First-principles data

Q: What does DFT-r2SCAN give for an O atom (bonded to 1 Ga and 2 Zn at 1.81 to 1.93 Å) in amorphous phase of In-Ga-Zn-O with 5:1:6 cation stoichiometry (pristine, quenched model 1) (remark: such values missed their lab check; a learned potential made the glass; the sign means little, as η is near 1)?
A: The ¹⁷O C_Q is 4.87 MHz and the quadrupole asymmetry parameter η is 1.